DFT results

According to PBEsol, Zr2MoN3 [P-3m1] has an average volume per atom of 11.1 Å³ per atom.
According to PBE+D3(BJ), ordered GaTe<sub>0.25</sub>Se<sub>0.75</sub> [P3m1, No. 156] has a lowest zone-centre optic mode frequency (negative when imaginary) of 22.59 1/cm.
According to PBEsol, InSb<sub>4</sub>AlN<sub>6</sub> [P3m1, No. 156] has a calculated density of 5.796 g/cm3, a mean nearest-neighbour distance of 2.092 Å, a cell parameter a of 3.283 Å, a c of 21.88 Å and an average of the 4 shortest interatomic distances from the Sb site of 2.378 Å.
According to PW91, Ta3NbC4 [Cmmm] (+3% biaxial strain in the (001) plane) has a mean density of states in a window of roughly ±0.2 eV centred on E<sub>F</sub> of 0.343 states/eV per atom.
At the revPBE+D3(BJ) level, InAlPAs [P3m1, No. 156] ((0001) biaxial strain, ε<sub>∥</sub> = -2.4%, ε<sub>⊥</sub> = 0) (remark: without LO-TO splitting) shows a highest optical phonon frequency at Γ of 433 1/cm.
According to HSE06, YSiGeNbO8 [I-4m2] has a computed band gap of 4.64 eV.
According to PBE, Al<sub>2</sub>In<sub>2</sub>BiAs<sub>2</sub>Sb [Pmm2, No. 25] has an average volume per atom of 30.4 Å³ per atom.
According to LDA, WCrO4 [Immm] has a magnetic moment of 0.00 μB per atom.
At the PBE level, ordered Hf<sub>0.5</sub>Ti<sub>0.5</sub>O<sub>2</sub> [I-4m2, No. 119] (+1.5% biaxial strain parallel to (001)) (remark: without LO-TO splitting) shows a highest optical phonon frequency at Γ of 626 1/cm.
At the LDA level, KLiTa2O6 [R3] (+1.5% biaxial strain in the (0001) plane, other dimensions held) shows a computed band gap of 2.50 eV.
At the PBEsol level, CoFePdNi<sub>5</sub> [P4/mmm, No. 123] shows a magnetic moment of 1.05 μB per atom.
At the MACE-MPA-0+D3(BJ) (machine-learned potential) level, ordered In<sub>0.75</sub>Ga<sub>0.25</sub>N [P-43m, No. 215] shows an E<sub>f</sub> of -0.15 eV per atom.